Calculated properties

Calculations on Sr$_4$SbS$_2$ (space group Cmcm) with r2SCAN+rVV10 yield a hole eff. mass (c direction) of 3.9 mₑ, a hole mass along the b-axis of 8.2 mₑ and a hole effective mass along the a axis of 17 mₑ.
Calculations on BaTiF5 (space group C2/c) with r2SCAN+U yield a hole eff. mass (c direction) of 41 mₑ.
Calculations on ScNbIr2Sb2 (space group Pmn21) with r2SCAN yield a hole effective mass along the a axis of 0.33 mₑ and a hole eff. mass (c direction) of 0.77 mₑ.
Calculations on double perovskite lead manganese tungstate (space group Pnma) with r2SCAN+U yield a hole mass along the b-axis of 3.1 mₑ, a hole eff. mass (c direction) of 11 mₑ and a hole effective mass along the a axis of 35 mₑ.
With r2SCAN, we obtain for Pb2As2O5 (space group P21/c) a m$_h$* (3° from a) of 1.7 mₑ, a hole mass along the b-axis of 2.6 mₑ and an effective mass of holes at 3° to the ab-plane normal of 24 mₑ.
Calculations on BaSnP$_2$ (space group I$\bar{4}$2d) with r2SCAN+rVV10 yield a hole effective mass in the ab plane of 0.68 mₑ and a hole eff. mass (c direction) of 0.24 mₑ.
Calculations on C28H8F10S4 (space group P-1) with r2SCAN+rVV10 yield a hole mass 6° off the c-axis of 0.33 mₑ, a hole effective mass at 13° from the b axis of 5.9 mₑ and a hole mass 10° off the bc-plane normal of 9.2 mₑ.
With r2SCAN, we obtain for Li5RhO4 (space group P2/m) a hole mass along the b-axis of 2.2 mₑ, an effective mass of holes at an angle of 15° to [10$\bar{1}$] of 3.5 mₑ and an effective mass of holes at an angle of 19° to [101] of 7.4 mₑ.
With r2SCAN, we obtain for LiGaSnF$_6$ (space group P312) a hole effective mass in the ab plane of 1.4 mₑ and a hole eff. mass (c direction) of 0.95 mₑ.
With r2SCAN, we obtain for LiCaAlN2 (space group P21/c) a hole mass along the b-axis of 1.1 mₑ, an effective mass of holes at an angle of 6° to [10$\bar{1}$] of 1.3 mₑ and an effective mass of holes at an angle of 6° to [101] of 2.9 mₑ.
Calculations on CsTcH2Br8 (space group P-1) with r2SCAN+rVV10 yield a m$_h$* (8° from a) of 2.0 mₑ, an effective mass of holes at an angle of 4° to [1$\bar{1}$$\bar{1}$] of 5.1 mₑ and an effective mass of holes at an angle of 24° to [01$\bar{1}$] of 22 mₑ.
Calculations on strontium gadolinium tantalate (space group C2/m) with r2SCAN yield a hole mass along the b-axis of 1.6 mₑ, an effective mass of holes at an angle of 10° to [10$\bar{1}$] of 1.7 mₑ and an effective mass of holes at an angle of 25° to [101] of 2.8 mₑ.
With r2SCAN+U, we obtain for LaCr$_2$AmO$_6$ (space group Pmc2$_1$) a hole eff. mass (c direction) of 7.3 mₑ, a hole mass along the b-axis of 15 mₑ and a hole effective mass along the a axis of 19 mₑ.
With r2SCAN+rVV10, we obtain for K$_2$MnHfSe$_4$ (space group P2/m) a hole mass along the b-axis of 0.57 mₑ, a hole mass 3° off the bc-plane normal of 4.0 mₑ and a hole mass 3° off the c-axis of 15 mₑ.
Calculations on Cs$_2$PaF$_7$ (space group C2/c) with r2SCAN yield an effective mass of holes at 19° to the ab-plane normal of 3.1 mₑ, a m$_h$* (19° from a) of 11 mₑ and a hole mass along the b-axis of 13 mₑ.
Calculations on SrIrF$_5$ (space group C2/c) with r2SCAN yield a hole eff. mass (c direction) of 1.7 mₑ and a hole effective mass perpendicular to the bc plane of 48 mₑ.